We ran DFT (r2SCAN) on orthorhombic GeHf2O8Sn in Immm, orthorhombic and found that its bulk modulus is 223 GPa. We ran DFT (PBE) on the S_I defect (3-fold site) in orthorhombic I2Sr in Pnma, orthorhombic (1 in 16) and found that its lattice constant a is 12.61 Å, its lattice constant b is 4.982 Å, its lattice constant c is 8.490 Å, its mean distance from the doped site to its 3 nearest neighbours is 3.009 Å and its change in volume per atom is -1.011 %. We ran DFT-LDA on cubic NaO3Sb in Pm-3m, cubic and found that its lattice constant a is 3.894 Å, its density is 5.420 g/cm³, its mean distance to the nearest neighbour is 2.108 Å and its mean distance from Sb to its 6 nearest neighbours is 1.947 Å. Measurements on NaO3Sb (brizziite, R-3) find a density of 4.82 g/cm³ (specific gravity). We ran HSE06@PBE on the (11-20) surface of wurtzite SiGe in P63mc (5.9 Å film, hydrogen-capped) and found that its computed smallest direct gap is 3.251 eV. When the Cd_In defect in tetragonal BInN2 in P-4m2, tetragonal (1 in 8) is calculated with BLYP (remark: doubtful: it includes the strain energy of another functional's geometry), the substitution energy is 0.34 eV. When delta′-NNb is calculated with DFT-LDA, the density of states within about 0.4 eV of the Fermi level is 0.209 states/eV per atom. We ran DFT (PBEsol) on the H_O defect (site 3 of 5) in monoclinic O2Si in C2, monoclinic (1 in 16) and found that its lattice constant a is 7.695 Å, its lattice constant b is 11.87 Å, its lattice constant c is 5.128 Å, its mean distance from the doped site to its 2 nearest neighbours is 1.960 Å and its change in volume per atom is 0.903 %. When cubic K in Im-3m, cubic is calculated with DFT (r2SCAN), the lattice constant a is 5.347 Å, the density is 0.849 g/cm³, the mean distance to the nearest neighbour is 4.631 Å and the mean distance from K to its 8 nearest neighbours is 4.631 Å. In experiments on it, a = 5.32 Å (bcc) and the density is 0.86 g/cm³ (bcc).